First-principles data

formula, space group, case, theory, remark, result
L10 NiCu, "P4/mmm, no. 123", (101) face, r2SCAN meta-GGA, -, hydrogen adsorption energy calculated with the r²SCAN functional -0.559 eV; ΔE_ads(CO) at the r²SCAN level -2.01 eV; r2SCAN adsorption energy of H relative to that of CO 1.45 eV
Hf2Ta3B6, "Cmmm, no. 65", "(010) face, slab: large", r2SCAN meta-GGA, -, hydrogen adsorption energy calculated with the r²SCAN functional -1.10 eV
Nb14S5, "Pnma, no. 62", (100) face, r2SCAN meta-GGA, -, hydrogen adsorption energy calculated with the r²SCAN functional -1.13 eV
CuGe2As3, "Cc, no. 9", "(101) face, slab: large", r2SCAN meta-GGA, -, hydrogen adsorption energy calculated with the r²SCAN functional -0.49 eV; ΔE_ads(CH3) at the r²SCAN level -0.12 eV; r2SCAN adsorption energy of H relative to that of CH3 -0.37 eV
rocksalt YO, -, (100) face, r2SCAN meta-GGA, -, hydrogen adsorption energy calculated with the r²SCAN functional -0.82 eV; sulfur adsorption energy calculated with the r²SCAN functional -3.23 eV; E_ads(H) − E_ads(S) (r2SCAN) 2.40 eV
Ta3Al, "Cmcm, no. 63", (110) face, r2SCAN meta-GGA, -, hydrogen adsorption energy calculated with the r²SCAN functional -0.88 eV
Sb3Te2, "R-3m, no. 166", -, r2SCAN meta-GGA, -, hydrogen adsorption energy calculated with the r²SCAN functional -0.02 eV
SmPt2Cu3, "P6/mmm, no. 191", -, r2SCAN meta-GGA, -, hydrogen adsorption energy calculated with the r²SCAN functional -0.60 eV
ScFe2SiC, "Cmcm, no. 63", (102) face, r2SCAN meta-GGA, -, hydrogen adsorption energy calculated with the r²SCAN functional -0.789 eV; ΔE_ads(CO) at the r²SCAN level -2.19 eV; r2SCAN adsorption energy of H relative to that of CO 1.40 eV
Zr3CdO, Cmcm, "(010) surface, slab: large", r2SCAN meta-GGA, -, hydrogen adsorption energy calculated with the r²SCAN functional -1.35 eV
GdMoC2, "Pnma, no. 62", (101) face, r2SCAN meta-GGA, -, hydrogen adsorption energy calculated with the r²SCAN functional -0.88 eV; ΔE_ads(OH) at the r²SCAN level -2.44 eV; r2SCAN adsorption energy of H relative to that of OH 1.56 eV
Zr4RhAg, "P4/mmm, no. 123", (001) face, r2SCAN meta-GGA, -, hydrogen adsorption energy calculated with the r²SCAN functional -0.949 eV
HfZr2Bi3, Cmcm, (001) surface, r2SCAN meta-GGA, -, hydrogen adsorption energy calculated with the r²SCAN functional -0.829 eV
HfTa5C4, "C2/m, no. 12", (11-2) face, r2SCAN meta-GGA, -, hydrogen adsorption energy calculated with the r²SCAN functional -1.30 eV
Ti5ZnGa3, P63/mcm, (10-10) surface, r2SCAN meta-GGA, -, hydrogen adsorption energy calculated with the r²SCAN functional -1.26 eV; sulfur adsorption energy calculated with the r²SCAN functional -3.41 eV; E_ads(H) − E_ads(S) (r2SCAN) 2.15 eV
MnP-type PdGe, Pnma, (011) surface, r2SCAN meta-GGA, -, hydrogen adsorption energy calculated with the r²SCAN functional -0.17 eV; ΔE_ads(OH) at the r²SCAN level -0.40 eV; r2SCAN adsorption energy of H relative to that of OH 0.23 eV
IrPt, "R-3m, no. 166", (0001) face, r2SCAN meta-GGA, -, hydrogen adsorption energy calculated with the r²SCAN functional -0.39 eV; ΔE_ads(OOH) at the r²SCAN level 3.936 eV; r2SCAN adsorption energy of H relative to that of OOH -4.33 eV
Mn3FeGe2, Ibam, "(011) surface, slab: large", r2SCAN meta-GGA, -, hydrogen adsorption energy calculated with the r²SCAN functional -0.693 eV; ΔE_ads(CO) at the r²SCAN level -1.51 eV; r2SCAN adsorption energy of H relative to that of CO 0.81 eV
BaMg2Pt, "Cmcm, no. 63", (010) face, r2SCAN meta-GGA, -, hydrogen adsorption energy calculated with the r²SCAN functional -0.54 eV; ΔE_ads(CO) at the r²SCAN level -1.313 eV; r2SCAN adsorption energy of H relative to that of CO 0.77 eV
NaNi6Ge4, "R-3m, no. 166", slab: large, r2SCAN meta-GGA, -, hydrogen adsorption energy calculated with the r²SCAN functional -0.799 eV; ΔE_ads(CO) at the r²SCAN level -1.92 eV; r2SCAN adsorption energy of H relative to that of CO 1.12 eV
La5Bi4Se, "Immm, no. 71", (010) face, r2SCAN meta-GGA, -, hydrogen adsorption energy calculated with the r²SCAN functional -0.31 eV; ΔE_ads(NH2) at the r²SCAN level -1.22 eV; r2SCAN adsorption energy of H relative to that of NH2 0.90 eV
Li2AcCu9, "P4/mbm, no. 127", (221) face, r2SCAN meta-GGA, -, hydrogen adsorption energy calculated with the r²SCAN functional -0.52 eV; sulfur adsorption energy calculated with the r²SCAN functional -2.48 eV; E_ads(H) − E_ads(S) (r2SCAN) 1.96 eV
MgCoAl4, "Pmma, no. 51", (001) face, r2SCAN meta-GGA, -, hydrogen adsorption energy calculated with the r²SCAN functional -0.34 eV
Ti4C3O, "R-3m, no. 166", -, r2SCAN meta-GGA, −1.11 eV on another face, hydrogen adsorption energy calculated with the r²SCAN functional -0.19 eV